Within HSE06 ΔSCF on r²SCAN+rVV10 geometries, a C atom (bonded to H, O and 2 C) of intact adsorbed iPrOH on clean (100) surface of germanium with p(2×2) ordering of buckled dimers (coverage 0.78 per nm²) (remark: not checked against measurements; less sure, as electrons probably drifted into a level that the hole pulls down) is found to have a core-level C 1s binding-energy shift (relative to C bonded to H, O and 2 C in gaseous iPrOH) of -0.54 eV.
Within ωB97M-V//ωB97X-D3(BJ), the gas-phase dissociative ionization e⁻ + HfCl(OEt) → Hf(OEt)⁺ + Cl + 2 e⁻ (remark: not checked against measurements; the spin-orbit correction may lower a closed shell slightly too much) is found to have an E_th (thermochemical, 0 K) of 11.27 eV.
Within HSE06, a nearest-neighbor Mg_Hf–V_O pair in monoclinic hafnia (P2₁/c) (charge +1, spin 1/2, on the O site with 3 Hf at a mean 2.08 Å, about C1 symmetry, nucleus: O with 1 Mg at 2.18 Å and 2 Hf at 2.18 to 2.28 Å, with the most spin) (remark: this charge is never the stable one) is found to have a p contribution to the site's PAW-sphere spin magnetisation of 0.666 electrons.
Within r²SCAN+rVV10, an adatom of Au on free-standing monolayer 1T-ZrSe2 (remark: such values missed their lab check) is found to have an E(0/+1) - E_VBM of 0.62 eV, an E_CBM - E(0/+1) of 0.22 eV, a (+1/0) charge transition level relative to the vacuum level of -5.37 eV, an E(-1/0) - E_VBM of 0.86 eV, an E_CBM - E(-1/0) of -0.02 eV and a (0/-1) charge transition level relative to the vacuum level of -5.13 eV.
the gas-phase reaction V(CF3)Cl3 → VCl3 + CF3 was studied in ωB97M-V//PBE0-D3(BJ) (remark: unsure, as CCSD(T) disagrees), where its reaction enthalpy for bond cleavage at 298 K equals 143.5 kJ/mol, its reaction Gibbs energy, Δ_rG, at T = 298 K and p = 1 bar equals 92 kJ/mol, its reaction Gibbs energy, Δ_rG, at T = 500 K and p = 1 bar equals 55 kJ/mol and its reaction Gibbs energy, Δ_rG, at T = 700 K and p = 1 bar equals 19 kJ/mol.
An O vacancy (charge +1; the missing O was bonded to 3 In and 1 Zn; nearest metals In at 2.1 Å, In at 2.5 Å, Zn at 2.6 Å, In at 2.9 Å and Zn at 3.4 Å) in amorphous In-Zn oxide (In:Zn = 1:1) was studied in HSE06 on r²SCAN geometries (remark: not checked against measurements; a learned potential made the glass; it may ionize in a larger cell; this form is never the stable one in HSE06), where its square root of the second central moment of the full EPR spectrum due to In, Ga and H hyperfine interactions equals 443.7 mT, its second-moment width √M_2 of the full In, Ga and H ESR hyperfine envelope omitting the nucleus with the largest share of M_2 equals 37.3 mT and its normalized participation ratio of the spin density (~160-atom cell) equals 0.041.
cyclo[C(CH2CH3)CH2CH2CH2CH] adsorbed on Al-terminated RuAl(100) was studied in rev-vdW-DF2, where its ΔZPE of adsorption equals -0.07 eV, its net Bader charge of the adsorbate equals -1.52 e, its adsorption-induced work function shift Δφ for a surface area of 1.07 nm² per adsorbate equals 0.31 eV and its highest unscaled harmonic adsorbate frequency ω_max equals 3000 cm^-1.
Within transition-state theory on rev-vdW-DF2//r²SCAN+rVV10, bis(ethylbenzene)molybdenum adsorbed on a full inhibitor layer of trimethoxy(propyl)silane (bound by Si(nPr)(OMe)3 + H* → SiC5H13O2* + CH4O; 2.8 per nm²) on a-SiO₂ slab with 4.1 surface OH per nm² (1.45 nm² cell) (remark: not checked against measurements; one patch of a glass that a learned potential made; the slab has a lower form; with estimated vibrations) is found to have a log10(k_des/s⁻¹) for molecular desorption at 150 °C of 12.3.